Computed values

DFT-PBE run on Sc4InN5 in R-3m, +2% biaxial strain in the (0001) plane finished: theoretical band gap Eg = 0.5 eV
DFT-r2SCAN run on orthorhombic CoPdNiSi₆ in Imm2, +0.8% uniaxial strain along [010] finished: lattice constant a = 3.816 Å, lattice constant b = 5.629 Å, lattice parameter c = 11.45 Å, density ρ = 5.301 g/cc, average nearest-neighbor distance = 2.327 Å, min. Ni–1NN distance = 2.332 Å